FeGa₂Si (P6₃/mmc), ε_biax = -3.6% in the (0001) plane; PBEsol+DMFT; maximum dynamically screened moment of a d shell in the paramagnetic state 0.151 μB; instantaneous d-shell moment (maximum over sites) 1.614 μB; effective mass enhancement 1.175
ZnSc₂GeN₄ (Pm); r2SCAN meta-GGA; average distance from the Sc site to its 4 nearest neighbors 2.071 Å
Te (P4₁); DFT-LDA; minimum optical phonon frequency ω_min at the Γ point (imaginary modes negative) 36.36 cm-1
AuCu₂ (C2/m); HSE06 hybrid DFT; volume 14 Å³/atom